Relaxed structures from a DFT study of the aqueous oxidation of the Ga-As bond of Ga(OH)2(H2O)-AsH2 (a cluster model of GaAs) by H2O2; 4 further explicit waters, multistep oxidation

They can include metastable forms and fragments. Learned potentials proposed many of the starting structures.

An intermediate (1 As, 1 Ga, 16 H and 9 O atoms, singlet), relaxed in B3LYP-D4 in a continuum of water:
27
pbc="F F F"
O 1.532 -0.891 -2.233
Ga 1.358 0.018 -0.634
O 2.781 1.078 -0.116
O -0.042 1.354 -0.83
As 0.455 -1.487 1.096
O -0.778 -0.728 2.033
O -3.067 -0.77 0.708
O -2.172 0.176 -1.694
O -0.871 -1.882 -2.97
O -0.549 1.902 1.655
O 2.137 2.379 2.182
H 1.967 -0.358 -2.917
H 3.6 0.566 -0.028
H -0.291 1.68 0.105
H -0.896 0.931 -1.208
H -0.123 -2.759 0.528
H 1.499 -2.007 2.053
H -2.214 -0.754 1.242
H -2.554 -0.174 -0.848
H -3.663 -0.153 1.158
H -1.796 -0.613 -2.157
H -0.961 -2.739 -2.528
H 0.042 -1.564 -2.734
H -0.653 0.928 1.879
H 0.364 2.126 1.954
H 2.438 1.888 1.372
H 2.457 1.852 2.929
